DFT results

Formula	Case	Method	Remark	ΔE‡ relative to the separated reactants [eV]	Transition-state energy relative to the adsorbed state [eV]	ΔETS, inhibited minus uninhibited surface, each at its best site [eV]
amorphous SiO2 film surface with an areal OH density of 4.1/nm²	reaction O-H* + MoCl5 → O-MoCl4* + HCl at a full inhibitor layer of (3-aminopropyl)triethoxysilane (bound by APTES + H* → SiC7H18NO2* + C2H6O; 1.4 per nm²), less one molecule per cell,, 1.45 nm² cell	r²SCAN+rVV10	not checked against measurements; an unconfirmed saddle; one patch of a glass that a learned potential made; the slab has a lower form	-0.37	1.11	0.04